Calculated properties

r2SCAN+rVV10 predicts that a single Cu adatom at a close-packed Cu(100) step with Sn occupying half of the edge sites in alternation (remark: this method missed its lab check on metal adatoms; the adatom is metastable, as it's lower once it enters or rearranges the surface; the added element's arrangement is assumed) has an adsorption energy of the adatom attached to the step from the lower terrace, free-atom reference (negative = bound) of -3.836 eV.